Computed values

orthorhombic ScNiAl2 [Cmcm]
functional: DFT-PBEsol
thermal pressure coefficient at room temperature (PBEsol): 3.50 MPa/K

FePSe [P21/c], temperature: 300
functional: Boltzmann equation in PET-MAD, on a structure that the potential relaxed and DFT didn't
average κ_L at room temperature (MLIP, BTE): 29.23 W/m·K
κ_ph at room temperature along the most thermally conductive direction, from the BTE using a machine learning potential (MLP): 32.11 W/m·K
lattice thermal conductivity along the least conductive direction at room temperature (BTE, machine-learned potential): 24.57 W/m·K
highest-to-lowest directional ratio of lattice thermal conductivity κ_l at room temperature obtained by solving the BTE with a machine learning potential (MLP): 1.31
average lattice thermal conductivity without isotope scattering at room temperature from the Boltzmann transport equation with a machine-learned interatomic potential: 31.93 W/m·K
phonon ⟨Γ/ω⟩ at room temperature (MLIP, BTE): 0.2 %

tetragonal ScIn2P3S12 [I-4]
functional: r2SCAN+rVV10
lowest zone-centre optical mode frequency: 47 cm-1
max. Gamma-point phonon frequency (incl. LO/TO splitting): 577 cm-1
mean wavenumber of the polar vibrational modes: 105 cm-1

trigonal Sm3Ga5TiO14 [P3], temperature: 300
functional: Boltzmann equation in PET-OMat, on a structure that the potential relaxed and DFT didn't
average κ_L at room temperature (MLIP, BTE): 1.40 W/m·K
κ_ph at room temperature along the most thermally conductive direction, from the BTE using a machine learning potential (MLP): 1.87 W/m·K
lattice thermal conductivity along the least conductive direction at room temperature (BTE, machine-learned potential): 1.16 W/m·K
highest-to-lowest directional ratio of lattice thermal conductivity κ_l at room temperature obtained by solving the BTE with a machine learning potential (MLP): 1.61
average lattice thermal conductivity without isotope scattering at room temperature from the Boltzmann transport equation with a machine-learned interatomic potential: 1.40 W/m·K
phonon ⟨Γ/ω⟩ at room temperature (MLIP, BTE): 4.1 %

cubic barium lead oxide
functional: r2SCAN+rVV10
density: 8.34 g cm⁻³
energy above the convex hull of competing phases: 19 meV atom⁻¹
E_coh: 4.75 eV atom⁻¹
DOS(E_F): 0.09 per eV per atom
observed: density 8.3 g/cm³ (perovskite)

HgTaS2 [Aem2], wavelength: 1100, thickness: 10
functional: r2SCAN, from the optical spectrum
free-carrier plasma energy: 3.33 eV

monoclinic RbGaSe2 [C2/c], start: r²SCAN
functional: G₀W₀@r2SCAN
minimum direct band gap E_g (G0W0 on r2SCAN): 4.15 eV
difference between the direct and fundamental band gaps (G0W0 from r2SCAN): 0.04 eV

orthorhombic Pb2TiO4 [Imm2]
functional: a switching path (energies and Berry phases in r2SCAN+rVV10)
intrinsic coercive field: 5.9 MV/cm

rhombohedral HgNiBr4 [R-3m]
functional: DFT-HSE06
calculated band gap E_g: 3.07 eV

orthorhombic LiBa2CuP2 [Pnma]
functional: DFT-r2SCAN
static ε_r: 21.1

MgGa2Te4 [P-42m]
functional: a fit to the RPA's screening (on r2SCAN's bands)
inverse range of the dielectric screening: 1.14 Å⁻¹

hexagonal SrPd3B2 [P6/mmm], wavelength: 532, thickness: 10
functional: DFT-PBEsol
metric chroma (C*): 9
solar absorptivity of a planar surface: 44 %
visible light transmittance of a film 10 nm thick: 31 %
energy width of the hyperbolic regime: 0.00 eV
ΔR between polarizations at 532 nm: 33 points

tetragonal KZnSn [P4/nmm]
functional: DFT-r2SCAN
magnetic moment per atom: 0.00 μB per atom

Sb2SeS2 [P21/m]
functional: DFT-PBEsol
formation energy from the elements: -0.25 eV atom⁻¹

tetragonal CaPtSi3 [I4mm]
functional: DFT-r2SCAN
average interband ε_2 from 800 to 2500 nm: 38.9
average C_abs/V of a small sphere in water (λ = 700–1350 nm): 5.2 μm² per μm³
average C_abs/V of a small sphere in water (λ = 400–700 nm): 14.3 μm² per μm³

tetragonal HfVRu2 [P4/mmm]
functional: DFT-PBE
site magnetic moment (max.): 0.43 μB
μ_0M_s: 0.10 T
modulus of the electron spin polarization P(E_F): 56 %
energy gain of the FM state over the most stable alternative spin configuration: 5 meV per magnetic atom